Simulation summary

r2SCAN+rVV10 gives a freestanding ($\bar{1}$11)-oriented monoclinic ZrO$_{2}$ (P21/c) thin film with a thickness of 6 cation layers (2×1 cell, bare, doped with 1 Si for Zr per 89 Å² cell, dopants in the outermost cation layer) (remark: this method missed its lab check) a silicon segregation energy ΔE$_{seg}$ (zero at the film center, negative = more stable) of -1.342 eV per Si.